DFT results

Ag3 Ni5 (space group Cmmm, #65) was studied in r²SCAN, where its resistivity times mean free path along worst axis equals 10.4 ×10⁻¹⁶ Ω m² and its spin polarisation of current equals 65 %. Within r²SCAN, Ba9 In3 N2 (space group P-3m1, #164) is found to have a states at the Fermi level per eV per atom of its element (Ba 5d) of 0.59, a states at the Fermi level per eV per atom of its element (In 5s) of 0.016, a states at the Fermi level per eV per atom of its element (In 5p) of 1.15 and a states at the Fermi level per eV per atom of its element (N 2p) of 0.24. Within r²SCAN, In1 Sr1 Zn2 (space group Pmma, #51) is found to have a unscreened plasma energy of free electrons of 5.59 eV, a least unscreened plasma energy over polarisations of 5.34 eV, a lowest plasmon of 11.09 eV, a plasmonic quality −ε1/ε2 at 633 nm of 0.44, a sunlight absorbed by an opaque piece of 33 % and a daylight through a 10 nm film of 22 %. Within r²SCAN+rVV10, Bi2 Ca1 Cd1 Cs2 (space group P-4m2, #115) is found to have an electron mass (in the ab plane) of 0.10 m_e and an electron mass (along c) of 0.24 m_e. Cd1 Hg1 I4 In2 (space group C2/m, #12) was studied in r²SCAN+rVV10 shifted to the HSE06 gap, where its refractive index at 589 nm (at 16° from c) equals 2.94, its refractive index at 589 nm (at 42° from a) equals 3.43 and its refractive index at 589 nm (along b) equals 3.67. Ag2Sc2TiS6 (space group P-31m) was studied in r²SCAN, where its bulk modulus equals 68 GPa. ZrIr2Si2 (space group I4/mmm) was studied in r²SCAN, where its absorption of a small sphere in water (400 to 700 nm) equals 17 μm²/μm³ and its absorption of a small sphere in water (700 to 1350 nm) equals 5.4 μm²/μm³. La1 Ni1 Os1 (space group Imma, #74) was studied in r²SCAN, where its unscreened plasma energy of free electrons equals 3.99 eV, its least unscreened plasma energy over polarisations equals 2.95 eV, its lowest plasmon equals 13.22 eV, its sunlight absorbed by an opaque piece equals 40 %, its daylight through a 10 nm film equals 18 % and its width of hyperbolic range equals 0.00 eV. Na2WMoO6 (space group P21/c) was studied in HSE06, where its theoretical band gap equals 0.26 eV. Within r²SCAN, iridium-193 Mössbauer spectra of B1 Ir1 Pt1 (space group P2₁/m, #11) is found to have an isomer shift against Ir metal (Ir) of -0.24 mm/s. Within r²SCAN, Al1 Cu4 Sc1 Zn2 (space group R-3m, #166) is found to have a unscreened plasma energy of free electrons of 5.94 eV, a lowest plasmon of 14.17 eV, a plasmonic quality −ε1/ε2 at 633 nm of 0.51, a sunlight absorbed by an opaque piece of 32 %, a daylight through a 10 nm film of 28 % and a width of hyperbolic range of 0.00 eV. Pd1 Sb1 Zr1 (space group Pnma, #62) was studied in r²SCAN, where its mean Bader charge (Zr) equals 1.44 e, its mean Bader charge (Pd) equals -0.81 e and its mean Bader charge (Sb) equals -0.64 e. Ce1 Cs1 I4 (space group C2/c, #15) was studied in r²SCAN+U, where its mean Bader charge (Cs) equals 0.85 e, its mean Bader charge (Ce) equals 1.84 e and its mean Bader charge (I) equals -0.67 e. Within r²SCAN+rVV10, As2 S6 Sn3 (space group P-3, #147) is found to have an energy above hull of 156 meV/atom, a cohesive energy of 3.45 eV/atom, a density of 4.23 g/cm³ and a formation energy with spin-orbit coupling of -0.263 eV/atom. Co4GeAs3 (space group Pm) was studied in r²SCAN, where its formation energy equals -0.18 eV/atom. Within r²SCAN, S8 V4 Zn1 (space group F-43m, #216) is found to have a magnetic moment of 0.46 μB/atom. Within r²SCAN, Pd1 Th1 (space group Pnma, #62) is found to have an absorption of a small sphere in water (400 to 700 nm) of 20 μm²/μm³ and an absorption of a small sphere in water (700 to 1350 nm) of 3.9 μm²/μm³. K4 Pu3 Se8 Ti1 (space group R-3m, #166) was studied in r²SCAN+rVV10, where its band centre from the valence band top (filled shells, Ti 3d) equals -1.98 eV, its electrons per atom (filled shells, Se 4p) equals 4.7 and its band centre from the valence band top (filled shells, Se 4p) equals -2.69 eV. Within r²SCAN shifted to the HSE06 gap, Y2MgPdO6 (space group P21/c) is found to have a refractive index at 589 nm (at 54° from c) of 2.29, a refractive index at 589 nm (at 19° from a) of 2.31 and a refractive index at 589 nm (along b) of 2.34. Hf2 Mg1 Zn3 (space group P4/mmm, #123) was studied in r²SCAN, where its shear modulus equals 42.8 GPa, its Young's modulus equals 111 GPa, its Poisson ratio equals 0.30, its density equals 9.14 g/cm³, its hydrostatic bulk modulus equals 91.5 GPa and its universal anisotropy index equals 2.2. Within r²SCAN, Co1 Ni6 Pd1 (space group P4/mmm, #123) is found to have a colour CIELAB (L*) of 87, a colour CIELAB (a*) of 0.00, a colour CIELAB (b*) of 3 and a colour CIELAB (C*) of 3. Au1 Ga1 Ge1 (space group P6₃mc, #186) was studied in r²SCAN, where its field gradient Vzz (Ga) equals -0.58 ×10²¹ V/m², its field gradient's asymmetry (Ga) equals 0.00, its quadrupole coupling size (Ga) equals 2.42 MHz, its highest NQR line (Ga) equals 1.21 MHz, its field gradient Vzz (Ge) equals -2.28 ×10²¹ V/m² and its field gradient's asymmetry (Ge) equals 0.00. Within r²SCAN+rVV10, C₁₄H₁₄Cl₂CuN₂O₂ (space group P-1, #2) is found to have an elastic constant (C45) of 0.6 GPa, an elastic constant (C46) of -1.6 GPa and an elastic constant (C56) of 2.5 GPa. Cr1 Hf1 Se4 (space group C2/m, #12) was studied in r²SCAN+rVV10, where its states at Fermi level with spin-orbit coupling equals 0.43 per eV per atom. Cr1 P1 (space group P6₃/mmc, #194) was studied in r²SCAN, where its resistivity times mean free path along worst axis equals 44.5 ×10⁻¹⁶ Ω m². Cl6 In1 Na5 (space group C2/m, #12) was studied in r²SCAN+rVV10, where its electron density of states mass equals 1.1 m_e, its effective density of conduction states at 300 K equals 2.8e+19 per cm³, its distance to the next conduction band equals 0.78 eV, its hole mass equals 4.4 m_e, its hole density of states mass equals 11 m_e and its effective density of valence states at 300 K equals 9.7e+20 per cm³. Within r²SCAN, Ce1 Mn1 Ni4 (space group F-43m, #216) is found to have a reflectance (450 nm) of 59 %, a reflectance (550 nm) of 60 %, a reflectance (633 nm) of 63 % and a reflectance (650 nm) of 64 %. Ca2 Ce1 O6 W1 (space group R-3, #148) was studied in r²SCAN+U, where its sizes of spin moments (with spin-orbit coupling, Ce) equals 0.93 μB, its sizes of spin moments (with spin-orbit coupling, W) equals 0.41 μB and its net spin moment (with spin-orbit coupling) equals 1.93 μB per formula unit. Mg2Zn3Ga2 (space group C2/m) was studied in r²SCAN, where its elastic constant (C46) equals -0.9 GPa. Within r²SCAN, Au1 Ba1 Pd1 Sr1 (space group Amm2, #38) is found to have a formation energy of -0.71 eV/atom. Within r²SCAN, N6 O1 P4 (space group Pnnm, #58) is found to have a nearest neighbours (P–N) of 1.56 Å and a nearest neighbours (P–O) of 1.58 Å. Within HSE06, Co3 Cs2 F8 (space group C2/m, #12) is found to have a sizes of the largest moments within atomic spheres (Co) of 2.65 μB.